Calculated properties

α-alumina, Os replacing Al, charge 0, spin 1/2, about C3 symmetry, nucleus: Os with 6 O at 2.02 to 2.04 Å, part of the defect and with the most spin
functional: PBEsol on HSE06 geometries
remark: transition-metal guests' couplings missed their lab check; much of the isotropic part may be the PAW potential's error; the PAW potential made test molecules' isotropic parts too large; the orbital term is left out, and may be large; the isotropic part lacks core polarization
A_iso(¹⁸⁹Os): -182 MHz

AlH2(Me-amd) adsorbed on Al/Cu-terminated θ-CuAl2(101), Me-amd: N,N'-dimethylacetamidinate
functional: optB88-vdW//rev-vdW-DF2
remark: the same calculation in rev-vdW-DF2 missed its lab check on binding energies
harmonic Gibbs free energy of adsorption at 10 Pa and 200 °C: -0.05 eV
harmonic Gibbs free energy of adsorption at 10 Pa and 300 °C: 0.26 eV
harmonic Gibbs free energy of adsorption at 10 Pa and 400 °C: 0.58 eV

pristine Ru(0001), band of the antisymmetric Pt-C stretch of CH3 bonded to Pt (2 modes per cell) at the reacting site after the step Pt(MeCp)Me3 → C9H15Pt* + H* (Pt(MeCp)Me3 dissociates at a C-H bond of the ring's methyl), cell area 1.0 nm²
functional: DFT-PBEsol
remark: such values missed their lab check in r2SCAN+rVV10; the product may have lower forms
intensity-weighted band center in the harmonic approximation: 556 cm^-1

hydroxylated m-ZrO2(-111) slab with 4.5 bridge-bonded OH per nm² of surface, C atom (bonded to 2 H, N and C; one of 4 alike) of intact adsorbed SiH2(NEt2)2, coverage 0.75 × 10¹⁴ cm⁻²
functional: HSE06 ΔSCF on r2SCAN+rVV10 geometries
remark: its lab check passed, but had no case like this; a bond of the surface opens
EB(C 1s) (adsorbate-free surface E_vac = 0, calibrated to one experimental line): 289.98 eV

bare Co(0001) surface, S atom (bonded to H and C, and to 2 Co of the surface) of intact adsorbed PhSH, coverage 1.19 × 10¹⁴ cm⁻²
functional: RPBE ΔSCF on r2SCAN+rVV10 geometries
remark: its lab check passed, but had no case like this; at best metastable, as a reacted form is lower
S 2p3/2 core-level binding energy (CLBE, Fermi-level reference, aligned to one measured peak): 163.94 eV

the reaction WOF4* → WF4* + O* on Si-terminated tetragonal WSi2(112) precovered with 3.2 N(CH3)2 per nm², 1.24 nm² cell
functional: harmonic transition-state theory on r2SCAN+rVV10//rev-vdW-DF2
remark: the same calculation in rev-vdW-DF2 missed its lab check on clean surfaces' barriers; the barrier may be too high, as the path starts above the reactants' lowest state; the surface itself rearranges; a lower path, on which other bonds change too, may exist; only an estimate, as no saddle converged; may be too fast, as any rise to the separated fragments isn't counted; further bonds break past the saddle
base-10 logarithm of the forward reaction rate constant in s⁻¹ at 200 °C: 1.8
base-10 logarithm of the forward reaction rate constant in s⁻¹ at 300 °C: 3.4
base-10 logarithm of the forward reaction rate constant in s⁻¹ at 400 °C: 4.5

amorphous Ga-Zn oxide (Ga:Zn = 1:2), O atom (bonded to 1 Ga and 3 Zn; 3.35 Å from the defect) at interstitial H (charge -1; as H on metal; nearest metals Zn at 1.6 Å, Zn at 1.7 Å, Zn at 2.0 Å, Zn at 2.7 Å and Zn at 3.4 Å)
functional: LAK on r2SCAN geometries
remark: such values missed their lab check; a learned potential made the glass; usually not the lowest form at this charge
¹⁷O C_Q: 3.85 MHz

fluorinated anatase TiO2 (001) surface bearing 4.7 terminal F/nm², after 1.6 O/nm² were each substituted by 2 F, 1.28 nm² surface cell
functional: r2SCAN+rVV10
remark: a rebuilt layer, which a real surface needn't reach; from a provisional projection
mean ICOHP in the starting surface of the titanium–oxygen back bonds that remain intact, surface Ti subsequently bonded to 1 added F: -3.84 eV
bond-averaged ICOHP for intact back bonds from surface Ti with 1 added F to neighboring O, after modification: -3.67 eV

zinc-blende gallium arsenide [F-43m], Si replacing As paired with an As vacancy defect, net spin moment: 1 μB for charge +1, 0 μB for charge 0
functional: HISS + one-dimensional multiphonon theory with HSE06 coupling
remark: one charge is never the lowest (negative U); one vibration describes it poorly; such values missed their lab check badly, and real capture can be far faster
direct multiphonon hole capture cross-section at 300 K, charge state 0: 4.3e-16 cm²

amorphous SiO2 surface model (OH coverage = 4.1 nm⁻²), band of the rock of CH3 bonded to Si (mixed with the symmetric Si-O stretch of O bonded to two Si; the highest in wavenumber of 3 such; 2 modes per cell) at the reacting site after the step O-H* + O-SiMe2(NMe2)* → (O)2SiMe2* + HNMe2 (earlier: SiMe2(NMe2)2 binds at O-H and loses NMe2 as HNMe2), cell area 1.5 nm²
functional: rev-vdW-DF2
remark: not checked against measurements; one small patch, and a learned potential made the glass; the product may have lower forms
absolute IR intensity A per cell (E-field perpendicular to the surface): 24 km/mol

amorphous In-Ga-Zn oxide (In:Ga:Zn = 2:2:1), metal atom (of those within 4 Å) whose 1s level changes most at interstitial H (charge +1)
functional: DFT-r2SCAN
remark: such values missed their lab check; a learned potential made the glass; some sites include a lasting rearrangement of the glass
mean absolute ⁶⁷Zn NQCC (C_Q) across 11 sites where that atom is Zn: 24.0 MHz
minimum magnitude of the ⁶⁷Zn quadrupolar coupling constant C_Q over 11 sites where that atom is Zn: 12.6 MHz
upper end of the range of ⁶⁷Zn C_Q magnitudes across 11 sites occupied by zinc: 34.4 MHz
⁶⁷Zn NQCC (C_Q) magnitude scatter (1σ, N = 11 Zn sites): 6.6 MHz

2H-aluminum nitride, B replacing Al paired with S replacing N, charge 0, spin 1/2, about Cs symmetry, nucleus: Al with 4 N at 1.90 to 1.93 Å, 3.12 Å from the atom with the most spin, mean of 2 alike
functional: r2SCAN on HSE06 geometries
remark: this charge is never the stable one; the sign means little, as η is near 1
quadrupole coupling constant CQ(²⁷Al): -1.46 MHz

amorphous InZnO_x (In/Zn = 1/5), In atom (bonded to 5 O; 2.71 Å from the defect) at an O vacancy (charge +2; the missing O was bonded to 1 In and 3 Zn; nearest metals Zn at 1.7 Å, Zn at 1.9 Å, Zn at 2.5 Å, In at 2.7 Å and Zn at 3.3 Å)
functional: HSE06 on r2SCAN geometries
remark: such values missed their lab check, which had only other elements; a learned potential made the glass; includes a lasting rearrangement of the glass
¹¹⁵In quadrupolar coupling constant C_Q: -258 MHz

the reaction CH3C(CH2)NCHCH* → CH2C(CH2)NCHCH* + H* on Ni/Si-terminated NiSi(010) (axes b < a < c)
functional: RPBE//rev-vdW-DF2
remark: not checked against measurements
surface reaction energy ΔE, each adsorbate in its own cell: 0.11 eV

bare rutile GeO2(110), ordered monolayer of the phosphonic acid C10H6F17O3P (R-PO(OH)2 → RPO3H* + H*, R = 1H,1H,2H,2H-perfluorodecyl, H* on a surface anion), molecular coverage 2.8 nm⁻², 1 per periodic cell
functional: rev-vdW-DF2
remark: not checked against measurements; sensitive to the slab's thickness
average reaction energy per adsorbate (uncoated surface and gas as reference, negative = favourable): -3.60 eV
area-normalised energy of reaction between the uncoated substrate and the vapour (negative when exothermic): -10.1 eV/nm²

protonolysis of SiH2(N(CH3)2)(OCH3) by CH3OH in the gas phase, yielding SiH(N(CH3)2)(OCH3)2 and H2
functional: ωB97X-D3(BJ)
ΔrS(298 K, 1 bar): -46.9 J/(mol K)
zero-point energy correction to the reaction enthalpy: -17.4 kJ/mol

In2O3 with an amorphous structure, In atom (with a share of the trapped electrons; neighbours O at 2.09, 2.12, 2.27 and 2.38 Å; nearest metal In at 3.05 Å; 1.94 Å from the defect) at an O vacancy holding one H (charge -1; as H on metal; the missing O was bonded to 4 In; nearest metals In at 1.9 Å, In at 2.2 Å, In at 2.4 Å, In at 2.4 Å and In at 3.4 Å)
functional: DFT-r2SCAN
remark: a learned potential made the glass; it may ionize in a larger cell; metals trap two of the electrons, and in HSE06 such forms are almost never as stable as charge +1; includes a lasting rearrangement of the glass
s-electron gain inside the atomic sphere vs. the same atom with no defect: 0.11

molybdenum (Mo) [Im-3m], ordered Se-for-Mo substitution (1 per 16 Mo sites), neutral Mo15Se supercell, space group Pm-3m, uniaxial tension along [100], transverse stresses relaxed
functional: DFT-r2SCAN
interatomic distance for the most elongated Mo–Mo neighbor pair under 12.5% tensile strain: 3.587 Å
interatomic distance for the most elongated Mo–Mo neighbor pair under 13.3% tensile strain: 3.616 Å
interatomic distance for the most elongated Mo–Mo neighbor pair under 15% tensile strain: 3.676 Å
interatomic distance for the most elongated Mo–Mo neighbor pair under 17.5% tensile strain: 3.729 Å

bare Rh(111) surface, surface Rh atom (bonded to 9 Rh, and to 2 C of the adsorbate; 0.2 Å above the adsorbate-free surface's top heavy atom) beside intact adsorbed RuCp2, coverage 1.01 × 10¹⁴ cm⁻²
functional: PBEsol ΔSCF on r2SCAN+rVV10 geometries
remark: its lab check passed, but had no case like this; partly dissociated, with a bond stretched by over 18%; at best metastable, as a reacted form is lower
Rh 3d5/2 core-level binding energy (CLBE, Fermi-level reference, aligned to one measured peak): 307.11 eV
Rh 3d5/2 binding energy shift relative to the substrate peak: -0.10 eV

(0001)-oriented β-Si3N4 capped with F and NH at respective areal densities of 6.0 and 6.0 per nm², etch step (*N)SiF3 + H(g) → *N• + SiHF3(g) (H• breaking the last Si-N back bond, from the Si side; once the site has reacted with 2 HF), 1.50 nm² surface cell
functional: RPBE//r2SCAN+rVV10
remark: r2SCAN+rVV10 missed its lab check on barriers; a lower path may exist; semilocal DFT tends to lower or remove radicals' barriers
activation energy from the adsorbed state: 0.40 eV
TS energy relative to isolated reactants: 0.48 eV
reverse barrier from the adsorbed products: 0.68 eV
maximum energy increase from any state to any later state along the reaction path, counting desorption: 0.48 eV

monoclinic hafnium oxide, Si replacing Hf paired with W replacing Hf, total spin moment of 1 μB in the -1 charge state and 2 μB in the -2 charge state, with a metastable structure in the -2 charge state
functional: DD-r2SCAN
remark: may be a broken-symmetry spin state
ε(1-/2-) − Ev: 5.69 eV
Ec − ε(1-/2-): 0.89 eV

Ga on Si's site near the interface of amorphous SiO2 on amorphous InGaZnO4, 5.7 Å into the amorphous SiO2 from interface 2, at a site bonded to 4 O
functional: HISS
remark: one site in one model; involves a charge at which the stack's own anions bond to each other; the same calculation in HSE06 missed its lab check
defect effective U parameter centered on charge state 0: -0.77 eV

one Cl atom on free-standing monolayer 1H-MoS2 with one S vacancy in the upper face
functional: rev-vdW-DF2 on r2SCAN+rVV10 geometries
remark: r2SCAN+rVV10 missed the one such barrier measured; bonds of the sheet break open; new bonds form within the sheet; the guest pulls one of the sheet's atoms from its place; partly strain, at r2SCAN+rVV10's lattice constant
transition-state energy ETS for penetration (isolated-atom reference): 3.28 eV
relative energy at the transition state for passing through the sheet (reference ½ Cl2): 4.70 eV
ΔETS (permeation, pristine-sheet adatom reference): 4.27 eV

Zr–O scission reaction between HCl and a water-solvated zirconium silicate cluster (ZrF3-OSi(OH)3), microsolvated by 3 additional H2O, c(preassociated etchant) = 1 mol/L, entering ligand first adds to the metal center
functional: ωB97M-V/C-PCM//B3LYP-D4
remark: this method missed its lab check; in ωB97M-V/SMD it lies below a neighboring minimum, so is no barrier from that side; includes the metal's uptake of water; the metal may hold too few waters; forms with a further bridge, which can be much lower, were left out
G(TS2) − G(separated reactants) for H transfer at 25 °C: -94.2 kJ/mol

Si2Cl6 adsorbed on fluorinated rutile SnO2(110), with 4.7 terminal F and 4.7 bridging F per nm², coverage 0.78 per nm², reacted: split into SiCl4 (unbound) and SiF2Cl2 (with F2 from the surface, unbound), 1 Si-Si and 1 Si-Cl bonds opened and 1 Si-Cl bond formed
functional: RPBE-D3//r2SCAN+rVV10
remark: not checked against measurements; electrons probably enter the slab's conduction band, so it's sensitive to the cell and method; depends on the slab's thickness; other products may be lower
adsorption energy of the reacted state relative to the gas-phase molecule (negative if exothermic): -2.64 eV

gas-phase reaction Al(C2H5)3 + CH3CH2OH → Al(CH3CH2O)(C2H5)2 + C2H6
functional: ωB97X-D3(BJ)
activation entropy ΔS‡ at 298 K and 1 bar for the singlet pathway from isolated reactants: -181.8 J/(mol K)
zero-point energy correction to the activation enthalpy from separated reactants (singlet pathway): -1.4 kJ/mol

initially bare cubic TaN(100), after adsorbing 10.4 F per nm², removal of one surface atom as TaF(g), 0.77 nm² cell
functional: rev-vdW-DF2//r2SCAN+rVV10
remark: not checked against measurements; an upper bound; r2SCAN+rVV10's magnetism here may be an artefact; the starting surface has a lower form
energy of removal at the most favourable site found, using surface ligands where any are needed: 7.75 eV

exchange reaction Sn(CH3)4(g) + Zn(C2H5)2(g) → Sn(C2H5)(CH3)3(g) + Zn(C2H5)(CH3)(g)
functional: ωB97M-V//ωB97X-D3(BJ)
Eckart transmission coefficient for the highest-energy transition state at 100 °C: 1
Eckart transmission coefficient for the highest-energy transition state at 200 °C: 1
Eckart transmission coefficient for the highest-energy transition state at 300 °C: 1
Eckart transmission coefficient for the highest-energy transition state at 400 °C: 1

interstitial Y in a-SiCN:H with 21 at.% H, defect charge +2, EF at mid-gap, mean over cells (lowest-energy site in each)
functional: DFT-r2SCAN
remark: not checked against measurements; the glass is a bond-switching model; the guest binds to a flaw of the glass in some cells; the glass settled further in some cells; charge or spin leaves the guest in some cells
solution energy relative to bulk Y: -1.40 eV
E_sol (ref. free Y atom): -5.51 eV

rhombohedral lanthanum aluminate, Sr replacing La paired with Sr replacing La, charge 0, atom: Sr with 12 O at 2.58 to 2.90 Å and 2 Al at 3.23 to 3.24 Å, part of the defect
functional: r2SCAN ΔSCF
remark: such values missed their lab check, which had only other elements
Sr 3d BE shift referenced to the strontium-on-lanthanum defect with charge -1: 0.32 eV
initial-state Sr 3d binding-energy shift with respect to the Sr_La defect with charge -1: 0.31 eV
final-state component of the Sr 3d CLS (vs. Sr_La with q = -1): 0.01 eV

first TS in the aqueous-phase, H3PO4-promoted hydrolysis of the Si-N bond of SiCN modeled as the cluster Si(OH)3-NHSi(CH3)3, 3 further explicit waters, etchant at 1 mol/L, associative path; at this point: Si-O forms
functional: B3LYP-D4/C-PCM
silicon–nitrogen separation along the bond to the leaving group: 1.869 Å
imaginary frequency (absolute value): 163 cm^-1
Si···O distance for the bond being formed: 2.298 Å
angle between the forming bond and the leaving-group bond: 173 deg

C2H4 on bare hex-La2O3(0001), molecularly adsorbed at 0.83 per nm²
functional: ωB97M-V//r2SCAN+rVV10
adsorption energy (negative if bound): -0.39 eV